Simulation summary

PBEsol gives LaNiZnGe [R3m, #160] a volume of 19.1 Å³/atom.
PBEsol gives stannite Ag₂CoSnS₄ (-1.6% equibiaxial strain in (100)) a volume of 21.2 Å³/atom.
r²SCAN predicts that In₃GaP₃Sb [R3m, #160] (-1.5% strain applied along the [11̄00] axis) has a volume of 26.3 Å³/atom.
PBEsol predicts that Ag₂CuGeTe₄ [I4̄2m, #121] has a volume of 28.4 Å³/atom.